1. Ca$_2$Ni$_2$Zn (Immm): PET-OMat-S (machine-learned potential) modulus of rigidity (Hill average) 29.68 GPa, E$_{VRH}$ 76.58 GPa, Poisson's ratio (Hill) 0.290, polycrystalline P-wave velocity 4.701 km s⁻¹, isotropic aggregate V$_S$ 2.556 km s⁻¹, Θ$_D$ (elastic) 316.9 K